With DFT-HSE06, we obtain for the (100) surface of TaAuAl (space group P4/nmm) (8.5 Å film) (remark: doubtful: it includes the strain energy of another functional's geometry) a surface energy of 2.01 J/m2.
Calculations on the (010) facet of orthorhombic LiLa₂O₃H (space group Immm, No. 71) (d_slab = 7.5 Å) with BLYP+D3 (remark: doubtful: it includes the strain energy of another functional's geometry) yield a surface energy of 1.50 J/m2.
With PET-MAD-S 1.6 (machine-learned potential), we obtain for the (010) facet of orthorhombic Ti₂Mo₂CN (space group Imm2, No. 44) (d_slab = 8.4 Å) a surface energy of 2.27 J/m2.
With optB88-vdW, we obtain for the (100) facet of t-HfO₂ (d_slab = 3.6 Å) (remark: doubtful: it includes the strain energy of another functional's geometry) a surface energy of 1.28 J/m2.
Calculations on the (001) surface of CaMgIn (space group Pnma) (4.4 Å film) with DFT-r2SCAN yield a surface energy of 0.76 J/m2.
With r²SCAN+SOC, we obtain for the (110) facet of monoclinic Ag₂Cu₃Al (space group P2/m, No. 10) (d_slab = 9.4 Å) (remark: doubtful: it includes the strain energy of another functional's geometry) a surface energy of 1.25 J/m2.
Calculations on the (111) facet of cubic BaBi₃ (space group Pm3̄m, No. 221) (d_slab = 11.7 Å) with PET-OMat-S (machine-learned potential) yield a surface energy of 0.24 J/m2.
Calculations on the (110) facet of tetragonal V₂Pt₃ (space group I4/mmm, No. 139) (d_slab = 5.7 Å) with r²SCAN+SOC (remark: doubtful: it includes the strain energy of another functional's geometry) yield a surface energy of 2.67 J/m2.
With HSE12, we obtain for the (100) facet of tetragonal InGa₂As₂Sb (space group I4̄m2, No. 119) (d_slab = 4.2 Å) (remark: doubtful: it includes the strain energy of another functional's geometry) a surface energy of 0.46 J/m2.
Calculations on the (100) facet of orthorhombic In₃Ga₂AsSb₄ (space group Imm2, No. 44) (d_slab = 8.9 Å) with DFT-HSE06 (remark: doubtful: it includes the strain energy of another functional's geometry) yield a surface energy of 0.46 J/m2.
Calculations on the (110) facet of monoclinic BaCa₄Te₅ (space group C2/m, No. 12) (d_slab = 8.6 Å) with DFT-HSE06 yield a surface energy of 0.66 J/m2.
With GAM, we obtain for the (112̄0) facet of rhombohedral Y₃N₂ (space group R3̄m, No. 166) (d_slab = 6.9 Å) (remark: doubtful: it includes the strain energy of another functional's geometry) a surface energy of 1.27 J/m2.
With r²SCAN+SOC, we obtain for the (010) facet of orthorhombic TiV₂WN₂ (space group Imm2, No. 44) (d_slab = 4.2 Å) (remark: doubtful: it includes the strain energy of another functional's geometry) a surface energy of 1.99 J/m2.
Calculations on the (100) facet of tetragonal VTe₄ (space group P4/mcc, No. 124) (d_slab = 12.7 Å) with HISS+SOC (remark: doubtful: it includes the strain energy of another functional's geometry) yield a surface energy of 0.11 J/m2.
Calculations on the (010) surface of Hf3WC4 (space group C2/m) (8.0 Å film) with r²SCAN+SOC (remark: doubtful: it includes the strain energy of another functional's geometry) yield a surface energy of 3.31 J/m2.
With DFT-HSE06, we obtain for the (100) facet of orthorhombic SnPtO₄ (space group Cmmm, No. 65) (d_slab = 13.1 Å) (remark: doubtful: it includes the strain energy of another functional's geometry) a surface energy of 1.72 J/m2.
With vdW-DF-cx, we obtain for the (110) facet of tetragonal RuPt (space group P4/mmm, No. 123) (d_slab = 9.5 Å) (remark: doubtful: it includes the strain energy of another functional's geometry) a surface energy of 2.98 J/m2.
Calculations on the (100) facet of tetragonal LaPd₂SbP (space group P4/nmm, No. 129) (d_slab = 4.5 Å) with PET-OMat-S (machine-learned potential) yield a surface energy of 0.72 J/m2.
With DFT-r2SCAN, we obtain for the (010) facet of monoclinic ScIn₄N₅ (space group Cm, No. 8) (d_slab = 3.5 Å) a surface energy of 1.34 J/m2.
Calculations on the (101̄0) facet of hexagonal MgCu₃Ga₂ (space group P6₃/mmc, No. 194) (d_slab = 7.2 Å) with DFT-HSE06 (remark: doubtful: it includes the strain energy of another functional's geometry) yield a surface energy of 1.28 J/m2.
Calculations on the (100) facet of tetragonal YPt₃As (space group I4mm, No. 107) (d_slab = 8.0 Å) with MS-B86bl (remark: doubtful: it includes the strain energy of another functional's geometry) yield a surface energy of 1.43 J/m2.
With PET-OMAD-S (machine-learned potential), we obtain for the (112̄0) facet of rhombohedral Y₅N (space group R3̄m, No. 166) (d_slab = 6.9 Å) a surface energy of 1.02 J/m2.
Calculations on the (11-20) surface of Mg2Cd3S4Se (space group R3m) (8.2 Å film) with rev-vdW-DF2 (remark: doubtful: it includes the strain energy of another functional's geometry) yield a surface energy of 0.54 J/m2.
With vdW-DF-C09, we obtain for the (100) facet of orthorhombic RhCu₅ (space group Cmmm, No. 65) (d_slab = 5.5 Å) (remark: doubtful: it includes the strain energy of another functional's geometry) a surface energy of 2.42 J/m2.
With PET-OMat-S (machine-learned potential), we obtain for the (110) facet of cubic Ta₂MnFe (space group Fm3̄m, No. 225) (d_slab = 4.3 Å) a surface energy of 2.42 J/m2.
Calculations on the (010) facet of orthorhombic YHfNi₂Al₄ (space group Amm2, No. 38) (d_slab = 10.1 Å) with DFT-r2SCAN yield a surface energy of 1.92 J/m2.
With AM05, we obtain for the (100) facet of tetragonal Sr₄Sb₂O (space group I4mm, No. 107) (d_slab = 9.9 Å) (remark: doubtful: it includes the strain energy of another functional's geometry) a surface energy of 0.74 J/m2.
Calculations on the (100) surface of LaYCrN4 (space group P21/m) (10.5 Å film) with MACE-MPA-0 (machine-learned potential) yield a surface energy of 1.14 J/m2.
Calculations on the (110) facet of tetragonal Ca₂Sn₂AsP (space group P4mm, No. 99) (d_slab = 11.8 Å) with PET-OMAD-S (machine-learned potential) yield a surface energy of 0.42 J/m2.
With DFT-r2SCAN, we obtain for the (100) surface of In3P2As (space group C2) (6.3 Å film) a surface energy of 0.71 J/m2.
Calculations on the (110) surface of ZnSiSb2 (space group I-42d) (12.8 Å film) with DFT (LDA) (remark: doubtful: it includes the strain energy of another functional's geometry) yield a surface energy of 0.73 J/m2.
With DFT-r2SCAN, we obtain for the (001) facet of monoclinic VP₄ (space group C2/c, No. 15) (d_slab = 10.8 Å) a surface energy of 0.97 J/m2.